Simulation summary

O vacancy near the amorphous SiO$_2$/amorphous InGaZnO$_4$ interface, 3.2 Å into the amorphous SiO2 from interface 1, at a site bonded to 2 Si; HSE06 (remark: one site in one model); integrated spin density in charge state 0: 0.00 μ_B; nearest Si–Si spacing across the vacancy for q = 0: 2.39 Å
interstitial C near the interface of SiO2 on the polar faces of 4H-SiC, 0.9 Å into the amorphous SiO2 from interface 2, the C face, (000-1), of 4H-SiC against SiO2, bonded to 2 O + 1 Si at charge +1, bonded to 2 O + 2 Si at charge -2; HSE06 (remark: one site in one model); integrated spin density in charge state 0: 0.00 μ_B; minimum bond length at the C atom (C–O bond), charge state 0: 1.407 Å; IAO charge of the C atom, charge state 0: 0.12 e
S-decorated O vacancy near the interface of amorphous Al$_2$O$_3$ on amorphous InGaZnO$_4$, 0.7 Å into the amorphous InGaZnO4 from interface 2; HSE06 (remark: one site in one model); integrated spin density in charge state 0: 0.00 μ_B; minimum bond length at the S atom (S–Al bond), charge state 0: 2.169 Å; IAO charge of the S atom, charge state 0: -0.40 e
N dangling bond (backed by two Si) with O in place of the N near the interface of nitrided SiO2 on Si(001), 2.0 Å into the amorphous SiO2 from interface 2; HSE06 (remark: one site in one model); integrated spin density in charge state 0: 0.00 μ_B; minimum bond length at the O atom (O–Si bond), charge state 0: 1.629 Å; IAO charge of the O atom, charge state 0: -0.92 e
near-interfacial V_O defect containing 2 added F atoms, a-HfO$_2$ on a-In$_2$O$_3$, 5.4 Å into the amorphous HfO2 from interface 1; HSE06 (remark: one site in one model); integrated spin density in charge state 0: 0.00 μ_B